DFT results

r2SCAN+D3(BJ)+SOC predicts that Y₆Ru₅Ag(0 0 1) surface (space group Immm) (7.2 Å thin film) (remark: doubtful: it includes the strain energy of another functional's geometry) has a γ_surf of 2.1 J m⁻².

HISS predicts that the (100) surface of Fr2WOCl5 (space group I4mm) (10.7 Å film) has a density of states N(E) averaged over approximately EF ± 0.2 eV of 0.532 states/eV per atom.

HSE predicts that TiMoCu(1 0 0) surface (space group P4/nmm) (4.7 Å thin film) (remark: doubtful: it includes the strain energy of another functional's geometry) has a γ_surf of 2.6 J m⁻².

r2SCAN+rVV10 gives a Be-for-Si substitution (4-fold site) in BaSi₄O₉ (space group P6̄c2) (1 out of 8) a ΔE_sub of 5.5 eV.

r²SCAN predicts that KMnTe₂ (space group I4̄m2) has a magnetic moment per atom of 1.0 μB per atom.

MACE-MPA-0 (machine-learned potential) gives an Al-for-Zn substitution (site 4 of 7) in Zn₇S₄Se₃ (space group Cm) (1 out of 14) a ΔE_sub of -0.2 eV.

SevenNet-0 (machine-learned potential) gives Ca₅NbO₆ (space group C2/m) an atomic volume of 13 Å³ per atom.

r2SCAN+D3(BJ) gives RbBeF₃(0 0 1) surface (space group P2₁2₁2₁) (12.5 Å thin film) an electron affinity of 0.3 eV.

N12 predicts that α-NbPt₃ has a density of states N(E) averaged over approximately EF ± 0.4 eV of 0.604 states/eV per atom.

LAK gives the (11-20) surface of HgSnS (space group P3m1) (9.9 Å film) an electron affinity of 3.6 eV.

GGA-PBEsol gives MgLaZn (space group P-62m) an atomic volume of 24 Å³ per atom.

r²SCAN predicts that an As-for-Bi substitution in BGO (Bi₄Ge₃O₁₂) (1 out of 8) has a ΔE_sub of 0.8 eV.